Computed values

Compound & Symmetry & experiment & Functional & Remark & Formation energy [eV atom⁻¹] \\
\hline
CuTa & Pm$\bar{3}$m & - & r2SCAN meta-GGA & doubtful: it includes the strain energy of another functional's geometry & 0.2 \\
Mo$_{3}$WS$_{8}$ & Pmm2 & - & optB86b-vdW & doubtful: it includes the strain energy of another functional's geometry & -1.0 \\
BeSc2P2S & P-6m2 & - & DFT (PBE) & - & -0.9 \\
rock-salt NbN & - & NbN (phase not stated): formation enthalpy = -1.22 eV/atom (298 K) & r2SCAN meta-GGA & doubtful: it includes the strain energy of another functional's geometry & -1.1 \\
In$_{2}$ClI & Amm2 & - & DFT-LDA & - & -0.8 \\
BiGaCd$_{6}$ & R$\bar{3}$m & - & DFT (PBE) & - & 0.1 \\
Pt$_{3}$Nb & Pm$\bar{3}$m & - & MACE-MPA-0 (machine-learned potential) & - & -0.5 \\
Ga2Al3Sb4As & R3m & - & DFT (PBE) & - & -0.2 \\
SnSc$_{2}$CdO$_{6}$ & P$\bar{6}$m2 & - & SevenNet-l3i5 (machine-learned potential) & - & -2.2 \\
B$_{4}$NP$_{3}$ & R3m & - & r2SCAN meta-GGA & - & -0.3 \\
GaCuS$_{2}$ & R3m & - & PW91 & doubtful: it includes the strain energy of another functional's geometry & -0.4 \\
WMoO6 & Pmm2 & - & DFT (PBE) & - & -2.1 \\
Bi4PO4I & C2/m & - & DFT-LDA & doubtful: it includes the strain energy of another functional's geometry & -1.1 \\
half-Heusler FeNbSb & - & - & r2SCAN meta-GGA & - & -0.3 \\
Sn$_{3}$CdS$_{4}$ & P4mm & - & SevenNet-0 (machine-learned potential) & doubtful: it includes the strain energy of another functional's geometry & -0.4 \\
MnGa & Pm$\bar{3}$m & - & DFT (PBE) & not the ground state; doubtful: it includes the strain energy of another functional's geometry & 0.1 \\